Computed values

- the reaction BHCl2* → BCl2* + H* on Mo(111): RPBE//rev-vdW-DF2 (remark: further bonds break past the saddle) reaction barrier measured from the adsorbed reactant 0.72 eV, transition-state energy relative to the gas-phase reactant -0.92 eV
- bare Si(100), with buckled dimers (p(2×2)), O atom (bonded to C and Ti, and to Si of the surface; one of 2 alike) of intact adsorbed Ti(OMe)4, coverage 0.85 per nm²: HSE06 ΔSCF on r²SCAN+rVV10 geometries (remark: not checked against measurements) core-level O 1s binding-energy shift (relative to O bonded to C and Ti in gaseous Ti(OMe)4) 1.02 eV